First-principles data

B2GP-PLYP-D3(BJ)//ωB97X-D3(BJ) gives the gas-phase dissociative ionization e⁻ + InCl2(StBu) → InCl(StBu) + Cl⁺ + 2 e⁻ (remark: not checked against measurements) a thermodynamic energy threshold E_thr at 0 K of 16.64 eV.
HSE06-D3(BJ)//r2SCAN+rVV10 predicts that the etch step (*O)3Si(OCH3) + H2O(g) → (*O)2Si(OCH3)(OH) + *OH (H2O breaking the Si-O back bond) on low-cristobalite SiO2(101) carrying 4.9 single silanol (≡Si–OH) sites per nm² (1.63 nm² slab model) has a theoretical gap between the highest occupied and lowest unoccupied levels of the thin slab before reaction, including surface states of 7.31 eV, a position of the slab's highest filled level prior to reaction, with the vacuum level set to zero of -8.57 eV, a vacuum-aligned LUMO level of the starting slab of -1.26 eV, a theoretical gap between the highest occupied and lowest unoccupied levels of the thin slab at the TS, including surface states of 7.10 eV and a theoretical thin-slab energy gap with the products still on the surface, taking surface states into account of 7.27 eV.
RPBE//rev-vdW-DF2 gives the reaction Mo((CH3)3CN)2(N(CH3)2)2* → Mo(CH3C(CH2)(CH3)N)((CH3)3CN)(N(CH3)2)2* + H* on Mo/N-terminated β-Mo2N(001) (remark: this method puts whole depositions too far uphill) a reaction energy E_rxn, non-interacting separate adsorbates of 0.02 eV.
PBEsol ΔSCF on r2SCAN+rVV10 geometries predicts that a surface Hf atom (bonded to 6 O, and to N of the adsorbate; 3.1 Å below the adsorbate-free surface's top heavy atom) beside intact adsorbed benzotriazole on a-HfO2 (6.7 OH/nm²) (θ = 0.84 nm⁻²) (remark: its lab check passed, but had no case like this; one small patch, and a learned potential made the glass; less sure for a transition metal in a compound) has a XPS chemical shift of Hf 4f7/2 from the substrate component of 0.28 eV.
PBE0-D3(BJ)//ωB97X-D3(BJ) predicts that the gas-phase dissociative electron attachment e⁻ + Ru(EtCp)(CO) → Ru(EtCp)⁻ + CO (remark: not checked against measurements; a ground state's spin is unsure) has a thermodynamic energy threshold E_thr at 0 K of 2.05 eV.
r2SCAN gives a Ga atom (bonded to 4 O; 3.13 Å from the defect) at an O vacancy holding one H (charge -1; as H on metal; the missing O was bonded to 2 In, 1 Ga and 1 Zn; nearest metals Zn at 1.6 Å, Ga at 2.2 Å, In at 2.4 Å, Ga at 3.1 Å and In at 3.3 Å) in amorphous InGaZnO4 (remark: such values missed their lab check; a learned potential made the glass; metals trap two of the electrons, and in HSE06 such forms are almost never as stable as charge +1) a ⁷¹Ga C_Q of 18.7 MHz and a quadrupolar asymmetry of 0.29.
RPBE predicts that substitutional Cl on the Al site at the Al₃Sc(111)/Ru(0001) coincidence interface (1 solute per 0.87 nm², 3:13 surface unit cell match, twist angle 16.1°, Ru strain 2.7% and 2.7%) (remark: the same calculation in r2SCAN missed its lab check; an idealized interface, with no sites tried inside the Ru; the two sides sheared, so it depends on the coverage; the conductor would break within itself first) has a Rice-Wang ΔW_sep per solute, solute retained on the cleaved Al3Sc surface (< 0 embrittling) of -2.24 eV.
r2SCAN+rVV10 predicts that single Fe adatom on freestanding single-layer h-BN with an N-centred tetravacancy (central N and its three neighbours removed) (at the top of the penetration barrier) has a sheet distortion energy (E_dist) of 1.15 eV.
RPBE//rev-vdW-DF2 predicts that the H-transfer step from adsorbed CHCCCH2CHC to the Rh(211) surface, CHCCCH2CHC* → CHCCCHCHC* + H* has an activation energy (Ea) relative to the adsorbed reactant state of 1.13 eV.
HSE06 on r2SCAN geometries predicts that an In atom (neighbours O at 2.12, 2.15, 2.21, 2.27, 2.29 and 2.38 Å; nearest metal In at 3.39 Å; 5.1 Å from the defect) at an O vacancy (charge +1; the missing O was bonded to 2 Ga and 1 Zn; nearest metals Ga at 1.8 Å, Ga at 1.9 Å, Zn at 2.1 Å, Ga at 3.2 Å and In at 3.5 Å) in a-In–Ga–Zn–O with cation ratio In:Ga:Zn = 10:1:1 (remark: a learned potential made the glass; it may ionize in a larger cell; this form is never the stable one in HSE06) has a s-orbital spin population in the atom's PAW sphere of 0.004 electrons, a p-orbital spin population in the atom's PAW sphere of 0.001 electrons and an atomic d spin population ρd within the PAW radius of 0.000 electrons.
RPBE on rescaled r2SCAN geometries gives a free-standing 0.43 nm diameter [110] nanowire of tetragonal NbAs (I41md) (4 atoms per unit cell, composition Nb2As2, T = 300 K, transport along the wire axis) (remark: not checked against measurements) a ballistic conductance Gb of 1.58 G₀, a specific ballistic conductance Gb/A of 0.834 ×10¹⁵ S/m², a Sharvin conductance per unit area relative to the bulk value of 13.8, a conductivity ratio σ/σ_bulk assuming equal, constant relaxation times of 25.5 and a relative contribution of the majority spin channel to the total ballistic conductance of 63 %.
PBEsol on r2SCAN geometries gives slip by 1/3[1-100] on (0001) in Zr (P63/mmc) (under 3% tensile strain along the plane's normal, counting the work against that constant stress) (remark: not checked against measurements) an unstable SFE with out-of-plane relaxation only of 244 mJ/m² and a γ-surface energy at the full slip vector, atoms relaxed only perpendicular to the slip plane of 205 mJ/m².
r2SCAN on r2SCAN+rVV10 geometries gives a Zn atom (bonded to 2 C, and to 2 Si and 2 Ti of the surface) of intact adsorbed ZnEt2 on pristine (001) facet of C54-type TiSi2 (θ = 0.64 nm⁻²) (remark: the thin slab distorts; the surface is metastable, as it has a lower form) a ground-state q_Bader(Zn) of 0.43 e, a final-state partial charge on Zn from Bader analysis, including the charge of the core hole of 0.86 e and a change in adsorbate Bader electron population from the ground state to the core-hole state (overestimates electron transfer) of 0.58.
HISS + transition-state theory with a kT/h prefactor gives near-interfacial V_O in an amorphous ZrO2/Al2O3 bilayer, both layers amorphous (0.1 Å into the amorphous Al2O3 from interface 1, total charge +2, reaction: H in the O vacancy + H on a nearby anion → the vacancy + H2) (remark: one path at one site in one model; not checked against measurements) a log10(kf/s⁻¹) with zero-point energy correction at 125 °C of -3.1, a log10(kf/s⁻¹) with zero-point energy correction at 400 °C of 3.7, a log10 of the reverse-reaction rate per second with zero-point vibrational energy correction, 125 °C of 7.5 and a log10 of the reverse-reaction rate per second with zero-point vibrational energy correction, 400 °C of 10.0.
r2SCAN-D4//ωB97X-D3(BJ) gives gaseous WHF2⁺ (triplet, cation of: difluorohydridotungsten) (remark: the singlet is spin-contaminated, so the true gap is probably about twice this) a singlet–triplet splitting ΔEST (singlet minus triplet, no ZPE) of 0.25 eV.
LAK on r2SCAN geometries gives an O atom (bonded to 2 In and 2 Zn; 3.63 Å from the defect) at interstitial H (charge +1; as a hydroxyl; nearest metals Zn at 2.4 Å, In at 2.5 Å, In at 2.6 Å, In at 2.7 Å and In at 2.7 Å) in a-In–Ga–Zn–O with cation ratio In:Ga:Zn = 4:1:1 (remark: such values missed their lab check; a learned potential made the glass) a ¹⁷O quadrupolar coupling constant C_Q of 1.97 MHz.
r2SCAN+rVV10//rev-vdW-DF2 predicts that AlCl adsorbed on Al-terminated θ-CuAl2(001) precovered with 15.7 Al per nm² (1.46 nm² cell) (remark: the same calculation in rev-vdW-DF2 missed its lab check on clean surfaces; the surface itself rearranges; an adsorbed state may be short-lived) has an adsorption energy E_ads (negative = bound) of -2.29 eV and a shift in adsorption energy vs. the clean surface (positive if weaker) of -0.30 eV.
r2SCAN predicts that Ru on Al's site in alpha-Al2O3 (R-3c) (net spin 2 μB at charge +1 and 1 μB at charge 0) (remark: such values missed their lab check) has a Franck–Condon energy EFC in final charge state +1, from the ground-state geometry of initial charge state 0 of 0.95 eV, a Huang–Rhys factor S for relaxation in charge state +1 from the geometry of charge state 0 of 11, an effective mode energy in charge state +1, one-dimensional +1/0 configuration coordinate of 77 meV, a Franck–Condon energy EFC in final charge state 0, from the ground-state geometry of initial charge state +1 of 0.98 eV, a Huang–Rhys factor S for relaxation in charge state 0 from the geometry of charge state +1 of 11 and an effective mode energy in charge state 0, one-dimensional +1/0 configuration coordinate of 79 meV.
rev-vdW-DF2//r2SCAN+rVV10 predicts that the reaction Hf(NEtMe)4 → C12H31HfN4* + H* (by C-H scission; Hf(NEtMe)4 = tetrakis(ethylmethylamido)hafnium) at a full inhibitor layer of 3-hexyne (bound by hexyne → C6H9* + ½ H2; 3.2 per nm²), less one molecule per cell, on clean (0001) surface of ruthenium (slab cell with a surface area of 1.57 nm²) (remark: not checked against measurements; a product has no bond to the surface, and might desorb) has a reaction energy from the separated reactants to the adsorbed products of -0.03 eV.
HSE06 on r2SCAN+rVV10 geometries gives zinc blende GaN with Zn on 4.17% of the cation sites and Ta on 2.08% of the cation sites (stress-free, one quasi-random Ga45Zn2TaN48 cell) (remark: not checked against measurements) a valence-band-edge shift from the wurtzite phase, referenced to the anions of 0.39 eV and a ΔEc relative to wurtzite (anion-aligned) of -0.21 eV.
B2GP-PLYP-D3(BJ)//ωB97X-D3(BJ) predicts that the gas-phase dissociation AlMe3(NMe3) → AlMe3 + NMe3 (remark: not checked against measurements) has a 0 K bond dissociation energy of 1.19 eV.
r2SCAN gives fluorine substituting for oxygen in amorphous indium gallium zinc oxide (In:Ga:Zn = 1:3:2) (charge state +1, fluoride ion, bond lengths F–Ga 1.86 Å, F–Zn 2.07 and 2.24 Å) (remark: a learned potential made the glass) a wavenumber of the highest harmonic normal mode of the defect in a frozen host of 474 1/cm and an AIM charge q(F) of that atom of -0.80 e.
rev-vdW-DF2 gives Ti on Mo's site beside a vacancy of Se in free-standing monolayer 2H-MoSe2 (remark: not checked against measurements) a formation energy when neutral (from hcp Ti, bcc Mo and solid Se) of 2.13 eV.
r2SCAN-D4//ωB97X-D3(BJ) gives gaseous WH2F2 (name: difluorodihydridotungsten) (remark: the singlet is spin-contaminated, so the true gap may differ much; a ground state's spin is unsure) a singlet–triplet splitting ΔEST (singlet minus triplet, no ZPE) of 0.08 eV.